DFT results

[RPBE//r2SCAN+rVV10] α-cristobalite SiO2(101) at a hydroxyl coverage of 4.9 nm⁻² (one OH per silanol Si), reaction O-H* + W(NtBu)2(NMe2)2 → O-W(NtBu)(NHtBu)(NMe2)2* (addition across a double bond), 1.63 nm² supercell (remark: not checked against measurements): reactant E_ad (negative for exothermic adsorption) = 0.44 eV, E_rxn of the product vs. separated reactants = 0.71 eV, reaction energy referenced to the separated reactants, for the most favourable site found = 0.64 eV
[HSE06-D3(BJ)//r2SCAN+rVV10 with a ωB97M-V cluster correction] Ge(100)-(2×1), with one H on each dimer atom, reaction Ge-H* + Si2Cl6 → Ge-Cl* + SiH(SiCl3)Cl2 (ligand's swap with surface hydrogen; SiCl3 = trichlorosilyl), 1.28 nm² cell (remark: not checked against measurements): pre-reaction adsorption energy, negative when bound = -0.72 eV, reaction energy with both reactants and products at infinite separation = 0.14 eV, reaction energy to the adsorbed product state, referenced to the separated reactants, before desorption = -0.57 eV, desorption energy of the gaseous product = 0.71 eV